* Hf3Ge3N8 (space group R-3m), +3% biaxial strain in the (11-20) plane: r2SCAN meta-GGA strain energy 25.53 meV atom⁻¹, average in-plane stress (tensile positive) 11.36 GPa
* SrAgO2 (space group P4/mmm), +1.6% uniaxial strain along [001]: SevenNet-l3i5 (machine-learned potential) strain energy 1.444 meV atom⁻¹, uniaxial stress (tension positive) 1.846 GPa
* Ru2CoAl4 (space group R-3m), +2% uniaxial deformation along [11-20]: PET-OMat-S (machine-learned potential) strain energy 3.322 meV atom⁻¹, uniaxial stress (tension positive) 3.727 GPa
* Nb3W (space group Pm-3n), [001]–[110] shear strain: +1.12%: PET-OMat-S (machine-learned potential) strain energy 0.341 meV atom⁻¹, tangential stress 0.523 GPa
* LaScTa2O8 (space group C2), -3% biaxial strain in the (100) plane, other dimensions held: r²SCAN+SOC strain energy 28.89 meV atom⁻¹, average in-plane stress (tensile positive) -13.31 GPa
* chalcopyrite AgInSe2 (space group I-42d), -3% uniaxial strain along [110]: PET-OMAD-S (machine-learned potential) strain energy 3.131 meV atom⁻¹, uniaxial stress (tension positive) -1.178 GPa
* MoN2 (space group P63/mmc), -2.4% uniaxial strain along [11-20]: r2SCAN meta-GGA strain energy 8.556 meV atom⁻¹, uniaxial stress (tension positive) -12.02 GPa
* CaZn2P2 (space group P-3m1), +4.5% uniaxial deformation along [11-20]: r2SCAN meta-GGA strain energy 15.91 meV atom⁻¹, uniaxial stress (tension positive) 5.766 GPa